PBEsol predicts that Hf3Zr3CoAl2 (P-62m) has a reflectance R at λ = 589 nm of 57.59 %, a n(589 nm) of 3.097, a 589 nm extinction coefficient of 3.526, a n(193 nm) of 1.294 and a 193 nm extinction coefficient of 2.092.

PBEsol gives SrCaCr2O8 (C2/m) an atomic volume of 14.3 Å³/atom.

PET-MAD-S 1.6 (machine-learned potential) predicts that Ba2MgB2S6 (C2/m) has a minimum optical phonon frequency ω_min at the Γ point (imaginary modes negative) of 57.34 cm-1.

r2SCAN+D3(BJ)-ATM predicts that Sn replacing Bi in Cs4Au2AsBi (Amm2) (sublattice concentration 1/4) has a net magnetic moment of the simulation cell (spin only) of 1 Bohr magnetons and a highest spin magnetic moment among all atomic sites of 0.193 Bohr magnetons.

PBEsol predicts that the (11-20) facet of CoAs2O6 (P-31m) (9.6 Å slab) (remark: not the ground state) has a highest spin magnetic moment among all atomic sites of 2.554 Bohr magnetons.

vdW-DF-cx predicts that Ni3AuC (Pm-3m) has a N(E) within ~0.4 eV of EF of 0.885 states/eV per atom.

HISS predicts that Cs2MnBr6 (Fm-3m) has a highest spin magnetic moment among all atomic sites of 3.772 Bohr magnetons.

HSE06 gives the (100) facet of NbAs2 (C2/m) (4.1 Å slab) a vacuum work function of 5.06 eV.

PBEsol gives a neutral Si vacancy (site 1 of 7) in Ge5Si7C4 (P1) (32-atom cell, from the pure elements) (remark: doubtful: a label or description may not fit the structure that was computed) a defect formation enthalpy ΔHf of -0.14 eV.

r2SCAN+rVV10 predicts that the (001) facet of CaNiGa2 (Cmcm) (17.2 Å slab) has a calculated energy gap of 0.00 eV.

r²SCAN gives a neutral Nb vacancy in HfNbO4 (P-421m) (24-atom cell) (remark: doubtful: a missing or small moment may come from starting with too little spin, or none) a N(E) within ~0.4 eV of EF of 0.383 states/eV per atom.

HISS gives the (100) surface of CdHg4SSe4 (I-4m2) (4.3 Å film) an electron affinity of 3.94 eV.

r²SCAN predicts that Re replacing Ga in cubic spinel ZnGa2O4 (doped with 6.25% rhenium) has a net magnetic moment of the simulation cell (spin only) of 2.074 Bohr magnetons.

HISS+SOC predicts that the (11-20) facet of MgBeZnTe3 (P3m1) (4.2 Å slab) has an electron affinity of 3.16 eV.

PET-MAD-S 1.6 (machine-learned potential) predicts that La2Au2CuPt3 (Cm) has a G_Hill of 26.23 GPa, a Hill-averaged Young's modulus of 72.67 GPa, a frequency of the highest optical mode at Γ in the computed cell of 186.8 cm-1, a formation energy referenced to the Cmcm phases of LaAuCu2 and LaAuPt2 of -42.76 meV per atom, a Poisson's ratio (Hill) of 0.385 and an aggregate compressional wave velocity VP of 3.241 km/s.

r²SCAN predicts that Gd replacing Nb in A15 Nb3Ge (sublattice concentration 1/24) has a N(E) within ~0.4 eV of EF of 0.981 states/eV per atom, a spin polarization near EF of -0.07 %, a net magnetic moment of the simulation cell (spin only) of 9.32 Bohr magnetons and a highest spin magnetic moment among all atomic sites of 7.235 Bohr magnetons.

PBEsol predicts that a neutral missing Au atom in SrAuBi (F-43m) (calculated in a cell of 24 atoms) has a N(E) within ~0.4 eV of EF of 0.207 states/eV per atom.

PBEsol gives V2WSi2 (P4/mbm) a bulk modulus B0 of 224 GPa.

LAK predicts that the (010) facet of PbSnSTe (P2_1/m) (8.6 Å slab) has a calculated lowest direct bandgap of 1.427 eV.

r²SCAN gives Ca8Sb5P (I-4) an a of 9.327 angstrom and a lattice parameter c of 9.445 angstrom.

r²SCAN gives InBi3S2SeTe3 (Imm2) a formation energy of -0.11 eV per atom.

OFR2 gives Pb replacing As (4-fold site) in Ca2TiRh4As3 (P-4m2) (sublattice concentration 1/9) a N(E) within ~0.4 eV of EF of 0.645 states/eV per atom.

r²SCAN predicts that Br substituting for S in TiS (P63/mmc) (1 in 18) has a ΔE_sub of 2.24 eV.

BEEF-vdW gives the (010) facet of ZrTi2GeO8 (Cmm2) (9.9 Å slab) a calculated lowest direct bandgap of 1.192 eV.